| formula | symmetry | functional | formation energy [eV per atom] |
|---|---|---|---|
| Mg2Pb2PAs3 | C2 | PET-OMAD-S (machine-learned potential) | -0.07 |